Calculated properties

With SCAN+rVV10, we obtain for intermetallic ScPt₆Zn (P4/mmm) an average DOS within approximately ±0.2 eV of the Fermi level of 0.569 states/eV per atom. Calculations on WPd₂NiGe₂ (tungsten palladium nickel germanide) (P4̄m2) (3 GPa) with DFT-r2SCAN yield an average DOS within approximately ±0.2 eV of the Fermi level of 0.958 states/eV per atom. With BEEF-vdW, we obtain for intermetallic Nb₃MoRu₂ (P4/mmm) (+1% equibiaxial strain in (001)) an average DOS within approximately ±0.2 eV of the Fermi level of 0.848 states/eV per atom, a strain energy per atom of 3.434 meV/atom and a mean biaxial stress (tension positive) of 3.732 GPa. Calculations on Sc₃AlO (scandium aluminum oxide) (Pm3̄m) with DFT-PBEsol yield an average DOS within approximately ±0.2 eV of the Fermi level of 0.636 states/eV per atom, a polycrystalline shear modulus in the Voigt-Reuss-Hill approximation of 71.09 GPa, a VRH Young's modulus of 175.6 GPa, an elastic stiffness constant C11 of 202.4 GPa, an elastic stiffness constant C12 of 64.54 GPa and an elastic stiffness constant C44 of 72.56 GPa. Calculations on TiS (titanium sulfide) (P6̄m2) (4 GPa) with GW (G0W0 from PBE) yield an average DOS within approximately ±0.2 eV of the Fermi level of 0.132 states/eV per atom. Calculations on intermetallic Ca₂HfNb₃Ir₄ (C222) with DFT-HSE06 yield an average DOS within approximately ±0.2 eV of the Fermi level of 0.274 states/eV per atom. Calculations on ordered Hf₀.₅Zr₀.₅CoNiZn (P4̄m2) with TM yield an average DOS within approximately ±0.2 eV of the Fermi level of 0.763 states/eV per atom. Calculations on WMoRuCu (Pmm2) with DFT-PBEsol yield an average DOS within approximately ±0.2 eV of the Fermi level of 0.749 states/eV per atom and an average band velocity magnitude at EF of 3.937 10⁵ m/s. Calculations on cubic TiC (ε = +1% along [110], all other strain components zero) with DFT-PBEsol yield an average DOS within approximately ±0.2 eV of the Fermi level of 0.151 states/eV per atom, an average band velocity magnitude at EF of 5.515 10⁵ m/s, a strain energy per atom of 1.473 meV/atom and an axial stress under uniaxial loading (tensile positive) of 4.902 GPa. With HISS, we obtain for intermetallic LiSc₄Ru₂ (R3̄m) an average DOS within approximately ±0.2 eV of the Fermi level of 0.522 states/eV per atom, a polycrystalline shear modulus in the Voigt-Reuss-Hill approximation of 20.90 GPa, a VRH Young's modulus of 58.46 GPa, an elastic stiffness constant C11 of 120.2 GPa, an elastic stiffness constant C12 of 84.90 GPa and an elastic stiffness constant C13 of 79.79 GPa. Calculations on WNi4Al3 (I4/mmm) (+2% uniaxial strain along [001], other dimensions held) with DFT-PBEsol yield an average DOS within approximately ±0.2 eV of the Fermi level of 0.554 states/eV per atom, a strain energy per atom of 3.869 meV/atom and an axial stress under uniaxial loading (tensile positive) of 4.816 GPa. Calculations on Mo₂TiZr₂N₅ (molybdenum titanium zirconium nitride) (R3m) with SCAN+rVV10 yield an average DOS within approximately ±0.2 eV of the Fermi level of 0.492 states/eV per atom. Calculations on intermetallic Pt₂Au (Fd3̄m) (cell parameters taken from Pt₂Cu) with DFT-PBEsol yield an average DOS within approximately ±0.2 eV of the Fermi level of 0.512 states/eV per atom. Calculations on TiPt₃SiGe (P6̄m2) with mBEEF yield an average DOS within approximately ±0.2 eV of the Fermi level of 0.472 states/eV per atom, a spin polarisation near the Fermi level of 28.26 % and a largest single-site spin moment (m_max) of 0.578 μ_B. Calculations on intermetallic TiMoAl₆ (C2/m) with DFT-PBEsol yield an average DOS within approximately ±0.2 eV of the Fermi level of 0.249 states/eV per atom. With DFT-r2SCAN, we obtain for intermetallic RaCr₂Bi₂ (I4/mmm) (1.5 GPa) an average DOS within approximately ±0.2 eV of the Fermi level of 0.480 states/eV per atom and a largest single-site spin moment (m_max) of 3.962 μ_B. Calculations on SrCo₄P₃ (strontium cobalt phosphide) (P4/mmm) with DFT-r2SCAN yield an average DOS within approximately ±0.2 eV of the Fermi level of 0.409 states/eV per atom. Calculations on intermetallic IrCoAl₂ (P4/mmm) (cell parameters taken from IrCoGa₂) with WC yield an average DOS within approximately ±0.2 eV of the Fermi level of 0.350 states/eV per atom, an average band velocity magnitude at EF of 3.688 10⁵ m/s, a spin polarisation near the Fermi level of 22.07 % and a largest single-site spin moment (m_max) of 0.259 μ_B. With DFT (LDA), we obtain for CaMnAs (P4/nmm) (at 4.5 GPa) an average DOS within approximately ±0.2 eV of the Fermi level of 0.534 states/eV per atom, a spin polarisation near the Fermi level of -18.54 % and a largest single-site spin moment (m_max) of 1.819 μ_B. Calculations on CaScSb₂ (calcium scandium antimonide) (I4/mmm) (+1.2% equibiaxial strain in (001)) with rMS-RPBEl yield an average DOS within approximately ±0.2 eV of the Fermi level of 0.683 states/eV per atom. Calculations on HfCoNiSi3 (R3m) with DFT-PBEsol yield an average DOS within approximately ±0.2 eV of the Fermi level of 0.352 states/eV per atom. Calculations on intermetallic Ti₄Pt₅Pd (P4/mmm) with MS1 yield an average DOS within approximately ±0.2 eV of the Fermi level of 1.049 states/eV per atom. With vdW-DF-cx, we obtain for SnTiTe4 (P2/m) an average DOS within approximately ±0.2 eV of the Fermi level of 0.484 states/eV per atom. With PBEsol+D3, we obtain for Sb2S2Te (I4/mmm) an average DOS within approximately ±0.2 eV of the Fermi level of 0.326 states/eV per atom. Calculations on intermetallic Hg₃Cu₇ (C2/m) with DFT (LDA) yield an average DOS within approximately ±0.2 eV of the Fermi level of 0.280 states/eV per atom. With DFT (LDA), we obtain for intermetallic NbRuFeIn (F4̄3m) an average DOS within approximately ±0.2 eV of the Fermi level of 0.281 states/eV per atom and an average band velocity magnitude at EF of 2.016 10⁵ m/s. Calculations on TmIn3 (Pm-3m) with DFT (LDA) yield an average DOS within approximately ±0.2 eV of the Fermi level of 4.114 states/eV per atom, an average band velocity magnitude at EF of 0.875 10⁵ m/s, a spin polarisation near the Fermi level of -90.96 % and a largest single-site spin moment (m_max) of 1.221 μ_B. Calculations on MgY3Sn2 (P4/mmm) (on the lattice of MgY3Ga2) with DFT-r2SCAN yield an average DOS within approximately ±0.2 eV of the Fermi level of 0.486 states/eV per atom, an elastic stiffness constant C11 of 77.68 GPa, an elastic stiffness constant C12 of 94.76 GPa, an elastic stiffness constant C13 of 76.65 GPa, an elastic stiffness constant C33 of 105.9 GPa and an elastic stiffness constant C44 of 26.32 GPa. With DFT-r2SCAN, we obtain for intermetallic Mg₂Co₂Ga₃ (C2/m) (+1% equibiaxial strain in (001)) an average DOS within approximately ±0.2 eV of the Fermi level of 0.561 states/eV per atom, a strain energy per atom of 0.992 meV/atom and a mean biaxial stress (tension positive) of 1.130 GPa. Calculations on BaRu₂SiP (I4mm) with rSCAN yield an average DOS within approximately ±0.2 eV of the Fermi level of 0.411 states/eV per atom. With DFT (LDA), we obtain for intermetallic NiCuAl₂ (Cmme) an average DOS within approximately ±0.2 eV of the Fermi level of 0.313 states/eV per atom. Calculations on La₂YBiTe₂ (lanthanum yttrium bismuth telluride) (Imm2) (-1.2% strain applied along the [001] axis) with DFT-r2SCAN yield an average DOS within approximately ±0.2 eV of the Fermi level of 0.541 states/eV per atom, a strain energy per atom of 0.828 meV/atom and an axial stress under uniaxial loading (tensile positive) of -0.659 GPa.